At the r²SCAN level, CoFeP6 in C2/m shows a total magnetic moment per atom of 0.00 Bohr magnetons per atom. According to r²SCAN, Al2TaZr2 in P4/mbm has a total magnetic moment per atom of 0.00 Bohr magnetons per atom. At the r²SCAN+rVV10 level, K3Ca2US6 in C2/m shows a total magnetic moment per atom of 0.08 Bohr magnetons per atom. At the r²SCAN+rVV10 level, GaBa4Br3 in P2/c shows a total magnetic moment per atom of 0.04 Bohr magnetons per atom. According to r²SCAN, Ga2ZnBa2 in Immm has a total magnetic moment per atom of 0.12 Bohr magnetons per atom. At the r²SCAN+rVV10 level, Ga2EuBr8 in C2/m shows a total magnetic moment per atom of 0.64 Bohr magnetons per atom. At the r²SCAN+U level, Fe2ScO5B in Pbam shows a total magnetic moment per atom of 0.44 Bohr magnetons per atom. At the r²SCAN level, Ru3Nb2Sc in P4/mmm shows a total magnetic moment per atom of 0.04 Bohr magnetons per atom. At the r²SCAN level, RhZn3Tl2F12 in C2/m shows a total magnetic moment per atom of 0.06 Bohr magnetons per atom. At the r²SCAN+U level, Am2FeCoO6 in P21/c shows a total magnetic moment per atom of 0.70 Bohr magnetons per atom. At the r²SCAN level, MnBeTlS3 in Cmcm shows a total magnetic moment per atom of 0.00 Bohr magnetons per atom. At the r²SCAN level, Pt6RhFe in P4/mmm shows a total magnetic moment per atom of 0.85 Bohr magnetons per atom. According to r²SCAN+U, K2Sr3Mn2P6O21 in P21 has a total magnetic moment per atom of 0.00 Bohr magnetons per atom. According to r²SCAN, ZnZrMgSc in F-43m has a total magnetic moment per atom of 0.00 Bohr magnetons per atom. According to r²SCAN, SnCuMn2Ge in Pmma has a total magnetic moment per atom of 0.00 Bohr magnetons per atom. At the r²SCAN level, Li2Cu2PuSe4 in C2/m shows a total magnetic moment per atom of 0.00 Bohr magnetons per atom. According to r²SCAN, ZnHgKF6 in P-31c has a total magnetic moment per atom of 0.11 Bohr magnetons per atom. According to r²SCAN, MnSc3 in Cmcm has a total magnetic moment per atom of 0.00 Bohr magnetons per atom. According to r²SCAN, Rh2MnTi in P4/mmm has a total magnetic moment per atom of 0.00 Bohr magnetons per atom. According to r²SCAN, TiPaLiS4 in Imma has a total magnetic moment per atom of 0.29 Bohr magnetons per atom. At the r²SCAN level, Fe2VSc in P4/mmm shows a total magnetic moment per atom of 0.46 Bohr magnetons per atom. According to r²SCAN, Y3La4 in I4/mmm has a total magnetic moment per atom of 0.09 Bohr magnetons per atom. At the r²SCAN level, Ta2Co3Zn2 in R-3m shows a total magnetic moment per atom of 0.00 Bohr magnetons per atom. According to r²SCAN+rVV10, Y6RhTe2 in Pnma has a total magnetic moment per atom of 0.02 Bohr magnetons per atom.